formula  space group  system  method  remark  formation energy [eV]
magnesium yttrium tin nitride Mg2YSnN  P4/mmm  neutral Sn vacancy, 30-atom cell, μi = μi(pure element)  PBEsol  -  3.18
yttrium ruthenium arsenide YRu6As4  P-6m2  neutral Ru vacancy (12-fold site), 33-atom cell, μi = μi(pure element)  MACE-MPA-0 (machine-learned potential)  -  0.42
intermetallic Co2Pd3  R-3m  neutral Pd vacancy (next to 3 Co and 9 Pd), 35-atom host supercell, Pd-rich regime  r2SCAN+rVV10  doubtful: it includes the strain energy of another functional's geometry  1.51
intermetallic PtPd3Au2  P4/mmm  neutral Au vacancy, 24-atom cell, μi = μi(pure element)  PET-MAD-S 1.6 (machine-learned potential)  -  1.31
ordered Sn0.25Ge0.75  P3m1  neutral Sn-on-Ge antisite (site 2 of 6), 32-atom host supercell, Sn-rich regime  r2SCAN  -  0.23
intermetallic V5Mn6Al  Immm  neutral Mn vacancy (next to 2 Al, 6 Mn and 6 V), 24-atom cell, μi = μi(pure element)  r2SCAN  doubtful  2.42
lanthanum yttrium phosphide LaYP2  P4/mmm  neutral La vacancy, 32-atom cell, μi = μi(pure element)  HSE06  doubtful: it includes the strain energy of another functional's geometry  8.22
intermetallic HfIn2  P4/mmm  neutral interstitial Hf, 24-atom host supercell, Hf-rich regime  r2SCAN  -  0.50